First-principles data

With RPBE, we obtain for a single Os adatom on Fe(100) (remark: the same calculation in r2SCAN+rVV10 missed its lab check on barriers) a lowest-barrier direction's hop activation energy of 0.997 eV and an exchange diffusion barrier with a surface atom of 0.816 eV.
With PBEsol, we obtain for a zirconium adatom on aluminum (111) (remark: the same calculation in r2SCAN+rVV10 missed its lab check on barriers) a lowest-barrier direction's hop activation energy of 0.140 eV.
Calculations on a single Mo atom adsorbed on a pseudomorphic Co bilayer on Rh(111) with r2SCAN+rVV10 (remark: not checked against measurements; it's partly embedded in the top layer; functionals disagree on its spin; the added element's arrangement is assumed) yield a lowest-barrier direction's hop activation energy of 0.545 eV and an exchange diffusion barrier with a surface atom of 0.416 eV.